First-principles data

Crystal & Symmetry & Case & Method & Result \\
\hline
CdIn$_{2}$SiO$_{6}$ & #187 & - & r²SCAN & mass density 6.106 g/cm³; mean nearest-neighbor separation 1.932 angstrom; length of lattice vector a 3.457 angstrom; unit-cell edge length c 12.24 angstrom; ⟨d⟩ from the Si site to its 5 NNs 1.851 angstrom \\
ZrTiO4 & Pmn21 & +6.75% shear strain between [100] and [010] & r²SCAN & strain energy 5.305 meV per atom; shear stress σ$_{s}$ 1.338 GPa \\
InB$_{4}$P$_{5}$ & #160 & - & rev-vdW-DF2 & V/N 14 Å3/atom \\
ordered HfSi$_{0.5}$Ge$_{0.5}$ & #47 & lattice fixed to that of Ti$_{2}$SiGe & DFT-LDA & N(E) within ~0.2 eV of E$_{F}$ 0.325 states/eV per atom \\